Formula	Space group	System	Theory	Remark	Result
amorphous In-Zn-O with In:Zn = 1:2	-	O atom (of those within 4 Å) whose 1s level changes most at an O vacancy (charge 0)	LAK with a full core hole on r2SCAN geometries	such values missed their lab check; a learned potential made the glass; some sites may ionize in a larger cell; some sites aren't minima in HSE06; some sites include a lasting rearrangement of the glass	mean O K-edge absorption onset over 26 sites (cross-section threshold 0.25 Mb, 1 eV broadening, calibrated to the measured ZnO peak) 531.40 eV; onset energy E_onset of the O K absorption edge at 0.25 Mb (smallest of 26 site values, 1 eV broadening, calibrated against the measured ZnO peak) 530.84 eV; O K-edge onset (σ = 0.25 Mb, 1 eV broadening, calibrated to expt. ZnO peak, max. of 26 sites) 532.02 eV; SD (1σ) of the O K-edge XANES onset energy over 26 sites 0.34 eV; O K-edge absorption onset averaged over the 8 sites bonded to 2 In and 2 Zn (0.25 Mb threshold, 1 eV broadening, calibrated to the measured ZnO peak) 531.21 eV; O K-edge absorption onset averaged over the 3 sites bonded to 1 In and 2 Zn (0.25 Mb threshold, 1 eV broadening, calibrated to the measured ZnO peak) 531.25 eV
binding of H3PO4 to [ReO3(OH)(H2O)] in water to give [ReO3(H2PO4)(H2O)2]	-	ligand, in any protonation state: phosphate	ωB97M-V/SMD//B3LYP-D4 with 12 explicit outer waters	not checked against measurements, and ωB97M-V/SMD's mean absolute error on binding constants is 2.5 log units; a species may have a lower form	logarithmic equilibrium constant log K at 25 °C 0.7; ΔrG⦵(25 °C) -3.9 kJ mol⁻¹
rhombohedral Bi3SbTe6	R-3m	P_Te, ordered alloy, Wyckoff 6c, site NN: 3 Bi, d_avg = 3.07 Å	DFT-HSE06	this method missed its lab check	highest stable charge state 0.00 e; minimum stable charge state -1 e
cubic ordered Ga0.25Al0.75P	P-43m	Zn_Ga, ordered alloy, chemical potentials referenced to the elemental phases	rev-vdW-DF2 with HSE06 band edges	not checked against measurements	formation energy with the Fermi level at midgap 0.58 eV; q minimizing the formation energy E_f(q) at EF = Eg/2 above the VBM -1 e
bare GaAs(110)	-	etch step CH3Cl(g) → CH3 (on 1 As) + Cl (on 1 Ga) (CH3Cl breaking its C-Cl bond), 1.35 nm² cell	r2SCAN+rVV10	-	ΔE_ZPE, adsorbed reactant to TS -0.02 eV; vibrational zero-point correction to the saddle-point energy relative to the infinitely separated reactants 0.00 eV; change in zero-point energy upon adsorption, before reaction 0.02 eV; ZPE correction to the reaction energy (separated reactants → product) 0.00 eV
0.8 O per nm² adsorbed on fully Cl-capped Ge(111) (one Cl on every topmost Ge)	-	reaction O(g) → O(surface), lateral cell area of 1.25 nm²	RPBE//r2SCAN+rVV10	r2SCAN+rVV10 missed its lab check on metals; a rebuilt layer, which a real surface needn't reach	mean reaction energy between zero coverage and this coverage -3.78 eV
gas-phase dissociative electron attachment e⁻ + GeHEt3 → GeHEt2 + C2H5⁻	-	-	CCSD(T)//ωB97X-D3(BJ)	not checked against measurements	thermochemical threshold at 0 K 3.52 eV
reaction Ru(CH3)Cp(CO)2* → RuCp(CO)2* + CH3* on Ru(0001) precovered with 6.3 CH3 per nm²	-	simulation cell of 1.59 nm² in the surface plane	rev-vdW-DF2	this method missed its lab check on clean surfaces' barriers; the layer rearranges into a higher form than its reference, and a lower one may exist; the search may have missed a lower arrangement of the layer; any barrier to entering the layer is left out	transition-state energy referenced to the vapour-phase reactant -0.42 eV
zinc-blende InAs	F-43m	interstitial Li, charge +1	r2SCAN + T-matrix	not checked against measurements; the defect's scattering is probably a little low; a charged defect's resonance can depend on the cell's size; the host's gap nearly or wholly closes in this functional	ν_res, lowest resonant scattering frequency of phonons, sharp or broad, from phase shifts 2.3 THz
wurtzite GaN	P63mc	Mn on Ga's site next to interstitial F, charge +2, spin 1/2, about Cs symmetry, nucleus: F with 2 Ga at 1.91 Å and 1 N at 2.04 Å, part of the defect, 3.1 Å from the atom with the most spin	PBEsol on HSE06 geometries	may be spin-contaminated	net unpaired spin inside the atomic Voronoi polyhedron -0.015 electrons
a-In–Ga–Zn–O with cation ratio In:Ga:Zn = 2:1:2	-	Ga atom (bonded to 5 O; 3.64 Å from the defect) at interstitial H (charge -1; as H on metal; nearest metals Zn at 1.6 Å, In at 1.9 Å, Ga at 3.4 Å, Zn at 3.5 Å and Zn at 3.5 Å)	LAK on r2SCAN geometries	such values missed their lab check; a learned potential made the glass; usually not the lowest form at this charge	⁷¹Ga NMR quadrupolar coupling parameter C_Q -23.7 MHz
a shorted capacitor of polar (Pca21) Hf0.5Zr0.5O2 (001) between N-ended TiN(111) electrodes	-	8 cation planes thick, ordered alloy, rock-salt TiN strained to fit the film, abrupt single-domain model, polarization counted from cubic fluorite, with 1/2 O added and 1/2 H added for each outermost cation at its top interface, polarized toward the top interface	r2SCAN+rVV10	not checked against measurements; an electrode reconstructed	bulk-normalized out-of-plane polarization at the film's midplane 104 %
rhombohedral lithium metatantalate	R3c	decohesion between adjacent (01-12) planes, LiNbO3 prototype, cleavage through the 1.03 Å interlayer gap, complementary Li and O terminations	DFT-r2SCAN	may depend on the slab's thickness	rigid separation energy in the large-separation limit 3.656 J/m²
BSG dielectric containing four boron atoms per 15 silicon atoms (represented by Si30B8O72)	-	reaction Si-O + NH3 → Si-NH2 + H-O of one molecule with one Si-O bond, scission of a representative 1.61 Å bond, with 4 O around the attacked silicon and 2 Si subtending 153° at the leaving oxygen	r2SCAN+rVV10	barely checked against measurements; the glass is a bond-switching model; probably about 0.2 eV too low, to judge by coupled cluster on molecules	ETS (vs. free gas + empty glass) 1.62 eV
tetragonal pentamolybdenum trisilicide	I4/mcm	W5Si3-type phase, under pure shear stress on (110) along [1-11]	DFT-r2SCAN	-	shear-induced dilatation at 21% shear strain 2.7 %; shear-induced dilatation at 24.5% shear strain 3.6 %; shear-induced dilatation at 26.2% shear strain 4.0 %
tungsten(IV) sulfide	-	struck S lattice atom, 2H stacking, 3 W nearest neighbours, 0 K, 168-atom cell with r2SCAN+rVV10 lattice parameters, initial velocity roughly 3° from [11-20], at 47° to a bond, line of flight passing 0.2 Å from the S atom 3.2 Å ahead, individual trajectory for a 24.8 eV recoil	r2SCAN molecular dynamics	-	primary knock-on atom (PKA) kinetic energy Ek at a simulation time of 444.04 fs 1.22 eV; primary knock-on atom (PKA) kinetic energy Ek at a simulation time of 664.99 fs 0.53 eV
am-In2O3	-	O atom (bonded to 4 In; 3.77 Å from the defect) at an O vacancy holding two H (charge +2; as one H on metal and a hydroxyl; the missing O was bonded to 4 In; nearest metals In at 2.1 Å, In at 2.1 Å, In at 2.4 Å, In at 2.6 Å and In at 3.5 Å)	DFT-r2SCAN	such values missed their lab check; a learned potential made the glass	C_Q (e²qQ/h) of ¹⁷O 5.19 MHz; asymmetry parameter η of the electric field gradient tensor 0.62
amorphous In-Ga-O with In:Ga = 3:1	-	15 O atoms (those within 4 Å of the defect) at an O vacancy holding one H (charge -1; as H on metal; the missing O was bonded to 3 In and 1 Ga; nearest metals In at 1.9 Å, In at 2.0 Å, Ga at 2.1 Å, In at 2.7 Å and Ga at 3.7 Å)	DFT-r2SCAN	not checked against measurements; a learned potential made the glass; it may ionize in a larger cell; metals trap two of the electrons, and in HSE06 such forms are almost never as stable as charge +1; without the cell's charged background, about 0.2 eV higher per unit of positive charge	average defect-induced change in the initial-state O 1s binding energy of the same atoms 0.06 eV
anatase TiO2(001) with 5.5 HBr per nm² adsorbed on the clean surface	-	lateral cell area of 1.28 nm²	r2SCAN+rVV10	a rebuilt layer, which a real surface needn't reach; from a provisional projection; the starting surface has a lower form	mean H-O ICOHP for added H bonded to 1 O -8.85 eV; average covalent bond order ICOBI between H and O for newly added H bonded to 1 O 0.71
aqueous oxidation of the Si-Si bond of SiH(SiH3)F-SiH3 (a silicon cluster model) by peracetic acid with HF	-	3 more explicit waters, c(etchant) = 1 mol/L, etchant preassembled, oxidation in multiple steps	r2SCAN-D4/SMD//B3LYP-D4	this method missed its lab check; in ωB97M-V/SMD it lies below a neighboring minimum, so is no barrier from that side	Gibbs free energy of the first transition state (Si-O bond formation and H transfer) relative to the separated reactants at 25 °C 34.1 kJ mol⁻¹
V_O+H near the 4H-SiC(0001)/Al2O3 interface	-	0.8 Å into the amorphous Al2O3 from interface 1, the Si face (0001) of 4H-SiC against Al2O3	DFT-HSE06	one site in one model	total spin magnetisation in charge state +1 0.00 μ_B; nearest-neighbour distance of the H atom (H–Si), q = +1 1.524 Å; atomic charge of H in the intrinsic atomic orbital basis, charge state +1 -0.17 e
pre-reactive complex for the oxidative addition reaction Ni(CO)3 + PH3 → NiH(PH2)(CO)3 in the gas phase	-	spin multiplicity 1	PW6B95-D3(BJ)//ωB97X-D3(BJ) (ωB97X-V for some structures)	not checked against measurements	relative enthalpy ΔH at 298 K (isolated reactants taken as zero) -75.1 kJ mol⁻¹
clean (1-102) facet of α-phase Al2O3	-	ordered monolayer of the phosphonic acid C10H6F17O3P (R-PO(OH)2 → RPO3H* + H*, R = 1H,1H,2H,2H-perfluorodecyl, H* on a surface anion), molecular coverage 3.08 nm⁻², 3 per periodic cell	rev-vdW-DF2	protons moved, so the layer isn't quite the equation's product	no. of gauche bonds in tails 1 per cell; mean count of surface attachment bonds 2 per molecule; average O–Al bond length (molecule–surface) 1.83 Å
bare tetragonal SrTiO3(001), SrO-ended	-	ordered monolayer of the alcohol C18H38O (R-OH → RO* + H*, R = octadecyl, H* on a surface anion)	r2SCAN+rVV10 on rev-vdW-DF2 geometries	not checked against measurements; a small difference, which magnifies errors	ΔE per added molecule (3.30 → 4.95 molecules/nm², ΔE < 0 favorable) -2.7 eV